With DD-r2SCANH with spin-orbit coupling, we obtain for SrAlF5 in P212121 an E_g^dir − E_g (DD-r2SCANH) of 0.00 eV.
With r2SCAN+U, we obtain for CrAgF5 in No. 2 a calculated VBM–CBM gap of 0.76 eV.
With HSE06, we obtain for Au3Cs3SbP in No. 160 a volume per atom of 36.4 Å³/atom.
Calculations on strontium chromite in No. 123 with r2SCAN+U yield a calculated density of 5.59 g/cm3.
Calculations on UPb2CaO6 in No. 14 with r2SCAN+rVV10 yield a modulus of rigidity (G) of 36 GPa and a Young's modulus E of 97 GPa.
Calculations on double perovskite EuBa2SbO6 with r2SCAN yield a total magnetic moment per atom of 0.60 μB/atom.
With r2SCAN, we obtain for OsUB4 in No. 55 (remark: the magnetic order is undecided) a total magnetic moment per atom of 0.00 μB/atom.
Calculations on ordered RuSe0.5S1.5 in No. 4 with r2SCAN yield a calculated density of 6.69 g/cm3, an energy above the convex hull of competing phases of 25 meV per atom and a cohesion energy of 4.63 eV/atom.
With r2SCAN, we obtain for Cr4InLiO8 in No. 216 a total magnetic moment per atom of 0.00 μB/atom.
Calculations on Rh2MnV in No. 225 with PBE yield a total magnetic moment per atom of 1.23 μB/atom.
Calculations on AuAgRb2Te2 in No. 10 with r2SCAN yield a heat of formation of -0.76 eV/atom.
With r2SCAN+rVV10, we obtain for half-Heusler LiMgSb in F-43m a volume per atom of 23.9 Å³/atom.
With r2SCAN, we obtain for Na2Ni2O4I in Cm a calculated VBM–CBM gap of 0.59 eV.
With r2SCAN, we obtain for rhenium dioxide in No. 60 a bulk modulus K of 293 GPa.
Calculations on FeCaO2Br in No. 99 with r2SCAN linear response, mean field yield a molecular-field Néel point from a linear-response calculation of 1039 K.
With DD-r2SCANH with spin-orbit coupling, we obtain for SrCu2S2 in P-3m1 a calculated VBM–CBM gap of 2.36 eV.